Calculated properties

* amorphous Ga-Zn mixed oxide with a molar Ga-to-Zn ratio of 5:1, O atom (of a hydroxyl; neighbours Ga at 1.89 Å (which has 5 O), Ga at 1.90 Å (5 O); H at 1.004 Å; 1.0 Å from the defect) at interstitial H (charge +1; as a hydroxyl; nearest metals Zn at 2.4 Å, Ga at 2.6 Å, Ga at 2.6 Å, Zn at 2.8 Å and Zn at 2.8 Å), 1 eV broadening, energy scale calibrated to ZnO's measured peak: LAK with a full core hole on r2SCAN geometries (remark: such values missed their lab check; a learned potential made the glass) O K-edge onset energy (σ = 0.25 Mb) 534.29 eV, O K-edge XAS centroid (528–548 eV) 540.17 eV, O K-edge XANES peak energy (peak 1 of 3) 536.2 eV, energy of the 2nd of 3 peaks in the O K-edge XANES 539.5 eV, O K-edge absorption peak energy (3rd of 3 peaks) 542.5 eV
* amorphous InGaZnO4 of low density (5.24 g/cm³), O atom (neighbours Zn at 1.93 Å (which has 3 O), In at 2.11 Å (5 O), In at 2.14 Å (5 O); 3.42 Å from the defect) at an O vacancy (charge +2; the missing O was bonded to 2 Ga and 1 Zn; nearest metals Ga at 2.2 Å, Zn at 2.3 Å, Ga at 2.6 Å, Zn at 3.0 Å and Ga at 3.3 Å), 1 eV broadening, energy scale calibrated to ZnO's measured peak: LAK with a full core hole on r2SCAN geometries (remark: such values missed their lab check; a learned potential made the glass; the structure isn't a minimum in HSE06; includes a lasting rearrangement of the glass) O K-edge onset energy (σ = 0.25 Mb) 530.69 eV, O K-edge XAS centroid (528–548 eV) 538.35 eV, O K-edge XANES peak energy (peak 1 of 4) 532.1 eV, energy of the 2nd of 4 peaks in the O K-edge XANES 534.6 eV, O K-edge absorption peak energy (3rd of 4 peaks) 536.6 eV, E_peak (O K-edge XAS, peak 4 of 4) 541.3 eV
* amorphous In-Ga-Zn oxide (In:Ga:Zn = 2:1:3), O atom (of a hydroxyl; neighbours Zn at 1.97 Å (which has 4 O), Zn at 1.97 Å (4 O), Zn at 2.10 Å (4 O); H at 0.986 Å; 0.99 Å from the defect) at interstitial H (charge +1; as a hydroxyl; nearest metals Zn at 2.4 Å, Zn at 2.5 Å, Zn at 2.6 Å, Ga at 2.9 Å and Zn at 3.2 Å), 1 eV broadening, energy scale calibrated to ZnO's measured peak: r2SCAN with half a core hole (remark: such values missed their lab check; a learned potential made the glass; includes a lasting rearrangement of the glass) O K-edge onset energy (σ = 0.25 Mb) 534.53 eV, O K-edge XAS centroid (528–548 eV) 540.24 eV, energy position E_max of the only O K-edge XAS maximum 539.6 eV
* amorphous In-Ga mixed oxide with a molar In-to-Ga ratio of 1:1, O atom (neighbours Ga at 1.79 Å (which has 4 O), In at 2.11 Å (5 O), In at 2.12 Å (6 O)), defect-free, quenched sample 5, 1 eV broadening, energy scale calibrated to ZnO's measured peak: LAK with a full core hole on r2SCAN geometries (remark: such values missed their lab check; a learned potential made the glass) O K-edge onset energy (σ = 0.25 Mb) 531.90 eV, O K-edge XAS centroid (528–548 eV) 538.43 eV, O K-edge XANES peak energy (peak 1 of 4) 533.6 eV, energy of the 2nd of 4 peaks in the O K-edge XANES 536.8 eV, O K-edge absorption peak energy (3rd of 4 peaks) 538.5 eV, E_peak (O K-edge XAS, peak 4 of 4) 541.4 eV
* amorphous In-Ga-Zn oxide (In:Ga:Zn = 3:2:1), O atom (neighbours In at 2.18 Å (which has 5 O), In at 2.26 Å (6 O), In at 2.28 Å (6 O), In at 2.32 Å (5 O); 2.53 Å from the defect) at an O vacancy (charge +2; the missing O was bonded to 4 In; nearest metals In at 2.3 Å, In at 2.4 Å, In at 2.6 Å, In at 2.7 Å and Ga at 3.3 Å), 1 eV broadening, energy scale calibrated to ZnO's measured peak: r2SCAN with a full core hole (remark: such values missed their lab check; a learned potential made the glass; the structure isn't a minimum in HSE06) O K-edge onset energy (σ = 0.25 Mb) 531.01 eV, O K-edge XAS centroid (528–548 eV) 538.09 eV, O K-edge XANES peak energy (peak 1 of 3) 532.3 eV, energy of the 2nd of 3 peaks in the O K-edge XANES 536.3 eV, O K-edge absorption peak energy (3rd of 3 peaks) 538.3 eV